Calculated properties

PBEsol run on SnInAlSrO6 (space group R3) finished: effective mass of electrons = 0.25 m0
N12 run on PdNaCsH2 (space group R3m) finished: effective mass of electrons = 0.76 m0
r²SCAN run on YScV2O8 (space group I-4m2) finished: effective mass of electrons = 1.16 m0
TASK run on LaBiIn2O6 (space group Imm2) finished: effective mass of electrons = 0.88 m0
r²SCAN run on ZrRb2ClI5 (space group I4mm) (remark: doubtful) finished: effective mass of electrons = 1.24 m0
HSE06+D3(BJ) run on Mg3InAlS6 (space group R3m) finished: effective mass of electrons = 0.38 m0
HISS run on Hg2Cd4S3Te2Se (space group Cm) finished: effective mass of electrons = 0.12 m0
PBEsol run on MoMgO4 (space group C2/c) (remark: doubtful) finished: effective mass of electrons = 4.62 m0
r²SCAN run on PbGeSiN4 (space group Imma) finished: effective mass of electrons = 0.28 m0
r²SCAN run on Mg2CdSeTe2 (space group I-4m2) finished: effective mass of electrons = 0.17 m0
r²SCAN run on NaBrCl2 (space group R-3m) (remark: doubtful: it relaxed to a cell whose proportions differ from the given one's by over 8%) finished: effective mass of electrons = 0.99 m0
r²SCAN run on CdSr2O2ClBr (space group I4mm) finished: effective mass of electrons = 0.33 m0
HSEsol run on PbSn2ZnS4 (space group Cm) (remark: doubtful) finished: effective mass of electrons = 0.36 m0
M06-SX run on Ag2Li2KNBr2 (space group R-3m) finished: effective mass of electrons = 0.29 m0
LDA run on ZrSn2S3Se3 (space group P3m1) finished: effective mass of electrons = 0.52 m0
rVV10 run on I3BrCl4 (space group Pm) (remark: doubtful) finished: effective mass of electrons = 2.47 m0
r²SCAN run on Mg3VO4 (space group P2/c) finished: effective mass of electrons = 0.38 m0
LDA run on AlIn4CuSe8 (space group P-42m) (remark: doubtful: the gap is so narrow that the bands may be inverted) finished: effective mass of electrons = 0.07 m0
PBEsol run on Zn2NaK3Se4 (space group Cm) finished: effective mass of electrons = 0.22 m0
BEEF-vdW run on Cs2OsO2Cl4 (space group C2/m) (remark: doubtful) finished: effective mass of electrons = 8.20 m0
LDA run on InBaO6I (space group P312) finished: effective mass of electrons = 0.49 m0
r²SCAN run on Bi2Ba2O2Te3 (space group C2/m) (remark: doubtful) finished: effective mass of electrons = 0.28 m0
mBJ run on BiBa2KO (space group P4/mmm) finished: effective mass of electrons = 0.22 m0
r²SCAN run on Cd4MgSe4S (space group P1) finished: effective mass of electrons = 0.14 m0